Compound & System & Method & Remark & Binding energy (positive if bound) relative to interstitial H 6.0 Å into the amorphous InGaZnO4 (Fermi level at the VBM of amorphous InGaZnO4) [eV] & Binding energy (positive if bound) relative to interstitial H 6.0 Å into the amorphous InGaZnO4 (Fermi level at mid-gap of amorphous InGaZnO4) [eV] \\
\hline
N on O's site with added H near the interface of amorphous SiO2 on amorphous InGaZnO4 & 1.3 Å into the amorphous InGaZnO4 from interface 1 & DFT-HSE06 & one site in one model; includes a wider rearrangement of the stack; an unsure charge correction; the passivant doesn't stay bonded at the defect; not checked against measurements & 0.20 & 0.20 \\